Simulation summary

bulk CoCl2 (R-3m), etch reaction CoCl2(s) + 2 C2H6(g) → Co(C2H5)2(g) + 2 HCl(g) by RPBE//r²SCAN+rVV10 (remark: only r2SCAN+rVV10 has a lab check's verdict; another spin state is close in energy) -> net reaction energy per atom removed 4.36 eV
adsorbate-free In2O3(111) (bixbyite), reaction In* + 3 HCl(g) + NH3(g) → In vacancy holding 3 H + InCl3(NH3)(g) at a top In atom (originally bonded to 5 O), cell area 1.78 nm² by HSE06-D3(BJ)//r²SCAN+rVV10 (remark: not checked against measurements; the last uptake includes an O atom's return to its site) -> net reaction energy per atom removed -2.74 eV
a-AlOF, reaction Al* + 3 F* + Si(CH3)3(OCH3)(g) → Al vacancy + AlF2(OCH3)(g) + SiF(CH3)3(g) at a top Al atom (originally bonded to 4 F and 2 O), restructured surface, 1.39 nm² supercell by r²SCAN+rVV10 (remark: this method missed its lab check on which materials etch; one site of one small amorphous model) -> net reaction energy per atom removed 5.52 eV
β-ZrF4(100) with one ZrF4 adunit, reaction Zr* + 4 F* + 3 C2H6(g) → ZrF(C2H5)3(g) + 3 HF(g) at the added Zr atom (originally bonded to 6 F), cell area 1.54 nm² by RPBE//r²SCAN+rVV10 (remark: r2SCAN+rVV10 missed its lab check on which materials etch) -> net reaction energy per atom removed 7.47 eV
(01-12) surface of InF3, reaction In* + 3 F* + 3 SiH4(g) → In vacancy + InH3(g) + 3 SiH3F(g) at a top In atom (originally bonded to 6 F), cell area 1.17 nm² by RPBE//r²SCAN+rVV10 (remark: r2SCAN+rVV10 missed its lab check on which materials etch) -> net reaction energy per atom removed 1.57 eV
bulk crystalline NiCl2 (R-3m), etch reaction NiCl2(s) + NMe3(g) → NiCl2(NMe3)(g) by HSE06-D3(BJ)//r²SCAN+rVV10 (remark: only r2SCAN+rVV10 has a lab check's verdict) -> net reaction energy per atom removed 1.17 eV
GaF3(01-12) slab at its fivefold-coordinated site, reaction Ga* + 3 F* + 2 CH4(g) → Ga vacancy + GaF(CH3)2(g) + 2 HF(g) at a top Ga atom (originally bonded to 5 F), cell area 2.01 nm² by RPBE//r²SCAN+rVV10 (remark: r2SCAN+rVV10 missed its lab check on which materials etch) -> net reaction energy per atom removed 3.79 eV
bulk crystalline YF3 (Pnma), etch reaction YF3(s) + Hacac(g) → YF2(acac)(g) + HF(g) by HSE06-D3(BJ)//r²SCAN+rVV10 (remark: only r2SCAN+rVV10 has a lab check's verdict) -> net reaction energy per atom removed 3.64 eV
(0001) surface of LaF3, reaction La* + 3 F* + HBr(g) → La vacancy + LaF2Br(g) + HF(g) at a top La atom (originally bonded to 9 F), cell area 1.33 nm² by RPBE//r²SCAN+rVV10 (remark: r2SCAN+rVV10 missed its lab check on which materials etch) -> net reaction energy per atom removed 3.04 eV
CuCl2(001), reaction Cu* + 2 Cl* + TMEDA(g) → Cu vacancy + CuCl2(TMEDA)(g) (TMEDA = tetramethylethylenediamine) at a top Cu atom (originally bonded to 4 Cl), 1.67 nm² cell by HSE06-D3(BJ)//r²SCAN+rVV10 (remark: not checked against measurements; a lower magnetic state may exist; its electronic state is in doubt) -> net reaction energy per atom removed 1.77 eV
bulk crystalline ZnCl2 (Pna21), etch reaction ZnCl2(s) + 2 NMe3(g) → ZnCl2(NMe3)2(g) by HSE06-D3(BJ)//r²SCAN+rVV10 (remark: only r2SCAN+rVV10 has a lab check's verdict) -> net reaction energy per atom removed -0.44 eV
amorphous Al2O3 (7.2 F nm⁻²), reaction Al* + 3 F* + PMe3(g) → Al vacancy + AlF3(PMe3)(g) at a top Al atom (originally bonded to 2 O and 2 F), cell area 1.11 nm² by RPBE//r²SCAN+rVV10 (remark: not checked against measurements; one patch of a glass that a learned potential made; the surface is metastable, as it has a lower form) -> net reaction energy per atom removed 0.44 eV